Ba2SrNP (P4/mmm) by PET-MAD-S 1.6+D3(BJ) (machine-learned potential) => bulk elastic modulus 50 GPa
Pb5Si3 (P-43m) by SOGGA => bulk elastic modulus 43 GPa
CdSe (Fm-3m) by PBEsol => bulk elastic modulus 72 GPa [expt.: bulk modulus 74 GPa (6-coordinate, high-pressure phase)]
ordered Na0.5Li0.5O (P6_3/mmc) by LDA => bulk elastic modulus 76 GPa
TiTaRuAl (Pmmm) by PET-MAD-S 1.6 (machine-learned potential) (remark: doubtful: it relaxed to a cell whose proportions differ from the given one's by over 8%) => bulk elastic modulus 170 GPa
Ba2SrTiSn2O9 (P-3m1) by PBEsol => bulk elastic modulus 163 GPa
Y2Cu2Zn (Immm) by PBEsol => bulk elastic modulus 82 GPa
Ta2CSi (Pmc2_1) by PBEsol => bulk elastic modulus 185 GPa
SrRu3Ga2 (P6/mmm) by r2SCAN (remark: doubtful) => bulk elastic modulus 136 GPa
Sr2AuZn (Amm2) by PET-MAD-S 1.6 (machine-learned potential) => bulk elastic modulus 34 GPa
Pt2SO (Fmmm) by r2SCAN => bulk elastic modulus 163 GPa
V2NbNi (P4/mmm) by PBEsol => bulk elastic modulus 195 GPa